DFT results

Compound	Symmetry	Case	Method	Result	measured
RbMgAlP2	P2/m, no. 10	-	HSE06 hybrid DFT	theoretical minimum vertical gap between the valence and conduction bands 2.08 eV; calculated density 2.69 g/cc; formation energy with respect to competing phases -24 meV/atom	-
BaPb14Ti16SnO48	P4mm, no. 99	pair: Pb Sn	a learned potential, in random cells that it relaxed and DFT didn't	ordering energy ΔE_ord from a machine-learned interatomic potential, in cells optimised with that potential and not with DFT 0.0 meV/atom	-
Li2Hg	P6222	(11-21) surface	r2SCAN meta-GGA	E_surf 0.63 J m⁻²	-
Si2TeS3	P222_1, no. 17	-	HSE06 hybrid DFT	theoretical minimum vertical gap between the valence and conduction bands 2.31 eV; theoretical energy gap including spin-orbit interaction 2.28 eV	-
Cu2B2TeSe3(001)	P2_1, no. 4	-	r2SCAN meta-GGA	E_surf 0.31 J m⁻²	-
K4TeO5	I4, no. 79	-	r2SCAN meta-GGA	volume per atom 17.9 Å³/atom	-
ZnBe4S5	I-4, no. 82	-	r2SCAN meta-GGA	theoretical minimum vertical gap between the valence and conduction bands 4.11 eV	-
Ba7PbBe4Ti7O26	Cm, no. 8	-	r2SCAN meta-GGA	calculated density 5.86 g/cc; formation energy with respect to competing phases 45 meV/atom; E_coh 6.28 eV/atom	-
Bi2GeSe4	Cm, no. 8	-	HSE06 hybrid DFT	theoretical minimum vertical gap between the valence and conduction bands 0.94 eV	-
La2Zn17	R-3m, no. 166	-	r2SCAN meta-GGA	spectral width of the hyperbolic region 0.00 eV; chroma in the L*a*b* color space 2; L* 86; a* (+ red, − green) -2; CIE b* -1; minimum plasma energy over polarizations 4.01 eV	-
SrCa2LaIr(110)	P4/mmm, no. 123	-	PET-MAD	ΔE_ads of undissociated N2 (relaxed and computed with an ML potential) -2.31 eV	-
Sc2GeO5	C2/c, no. 15	-	r2SCAN meta-GGA	elastic shear modulus 67 GPa; Young modulus 176 GPa	-
SrBe11As2P6	I-4m2, no. 119	-	r2SCAN+rVV10	bulk modulus K 88 GPa	-
Cd4InO5	I4/m	spin-orbit: if heavy	linear response in r2SCAN	r2SCAN e-ph coupling parameter λ (incl. SOC correction, if any) 0.27	-
HfGeTe	P4/nmm, no. 129	-	r2SCAN, intrinsic part, bands filled at 300 K	σSH (r2SCAN, spin ∥ spin current) 176 ħ/e S/cm; intrinsic spin Hall conductivity calculated with r²SCAN -247 ħ/e S/cm	-
KLaSn3Se5	R3m, no. 160	-	r2SCAN with the gap of HSE06, with independent particles	imaginary part of the film's refractive index at 365 nm 2.46; index of refraction of the film at 365 nm 3.48	-
Cu4Si5S8	I-4, no. 82	-	HSE06 hybrid DFT	E_f -0.50 eV/atom	-
MgGaAlO4	Imma, no. 74	-	r2SCAN meta-GGA	E_f -2.82 eV/atom	-
Na2Mg2Al(PO4)3	Iba2	(011) surface	r2SCAN meta-GGA	E_surf 1.11 J m⁻²	-
lithium aluminium oxide (LiAlO2)	P-4m2, no. 115	-	r2SCAN meta-GGA	calculated density 2.78 g/cc; E_coh 5.62 eV/atom	LiAlO2 (γ, P41212): density = 2.55 g/cm³
Mg6GeN2Se	Fm-3m, no. 225	-	r2SCAN meta-GGA	calculated density 3.58 g/cc; formation energy with respect to competing phases 38 meV/atom; E_coh 3.45 eV/atom	-
HfZrRu2Te2	P-4m2	-	r2SCAN meta-GGA	bulk modulus K 154 GPa	-
Pb3As2	R-3m, no. 166	-	r2SCAN, from the Fermi surface	mean plasma energy ħω_p from r²SCAN 2.48 eV	-
sodium azide (NaN3)	C2/m, no. 12	-	r2SCAN meta-GGA	calculated density 1.93 g/cc; formation energy with respect to competing phases -20 meV/atom; E_coh 3.99 eV/atom	NaN3 (F5_1, trigonal, R-3m): density = 1.846 g/cm³